DFT results

r2SCAN+SOC gives Ag_Al (site 1 of 2) in D022 NbAl3 (space group I4/mmm) (1 in 27) (remark: doubtful: it includes the strain energy of another functional's geometry) an energy of substitution of 1.66 eV.